## Ag2GaAl2 (space group P2/m, #10)
mBEEF results
V/N: 18.1 Å^3/atom